Computed values

When Be2CuAlTe4 (I-42m) is calculated with r²SCAN, the mass per unit volume is 5.138 g/cm^3, the mean nearest-neighbor separation is 2.506 Å, the a-axis lattice constant is 5.839 Å, the unit-cell parameter c is 11.73 Å and the average of the 4 shortest interatomic distances from the Al site is 2.620 Å. We ran r²SCAN on Sc6O (P-31m, No. 162) (ε_[0001] = -3%, uniaxial) and found that its density of states within about 0.2 eV of the Fermi energy is 1.367 states/eV per atom, its E_strained − E_unstrained is 6.966 meV atom⁻¹ and its longitudinal stress in uniaxial tension (+) or compression (−) is -3.652 GPa. We ran PET-OMat-S (machine-learned potential) on Mg3CdO4 (Pmm2) and found that its V/N is 12.7 A^3/atom. We ran HSE06 on Sn5GeSi3C3 (Cm) (-1% biaxial strain in the (010) plane) and found that its V/N is 20.0 A^3/atom. When HfZnNi (I4mm, No. 107) is calculated with optPBE-vdW, the formation energy per atom is -0.29 eV/atom. We ran r²SCAN on Mg6SeS5 (P-62m, No. 189) and found that its static dielectric constant κ is 13.6. We ran r2SCAN+rVV10 on PbB2S2OF2 (Cm, No. 8) and found that its mass per unit volume is 4.664 g/cm^3, its mean nearest-neighbor separation is 1.663 Å, its a-axis lattice constant is 5.689 Å, its b-axis lattice constant is 8.569 Å, its unit-cell parameter c is 5.068 Å and its cell angle beta (conventional cell) is 90.86 degrees. When CdAt2 (P42/nmc, No. 137) is calculated with r2SCAN+D3(BJ), the V/N is 44.2 A^3/atom.